First-principles data

compound; space group; system; theory; remark; result
chalcopyrite CuGaSe2; -; In on the Ga site, 1 out of 8; GGA-PBEsol; -; ΔE_sub 0.3 eV
tetragonal CdSe5Zn4(100) slab; I-4m2; 4.1 Å thick film; LDA; -; CBM depth below vacuum 3.5 eV
rhombohedral GePt2SiTi2; R3m; -; r²SCAN+rVV10+SOC; doubtful: it includes the strain energy of another functional's geometry; formation energy per atom -1.0 eV per atom
monoclinic CrF3K; -; -; GGA-PBE; -; formation energy per atom -2.5 eV per atom
monoclinic BrCl3Mg2; C2/m; nanosheet, 2L; PBE+D3(BJ); -; calculated minimum vertical band gap 5.453 eV
Pb4S2SeTe; P2/m; -; r²SCAN; -; "calculated largest eigenvalue gap in the neighborhood of the Fermi level 0.568 eV; calculated HOMO-LUMO energy gap ΔEHL 0.568 eV"
tetragonal In2O6W(001) slab; P42/mnm; 4.8 Å thick film; GGA-PBE; -; surface energy per unit area 1.3 J m-2
La2Si3N4O3; P-421m; (100) surface, 7.8 Å film; HSE03; -; ionisation energy 4.4 eV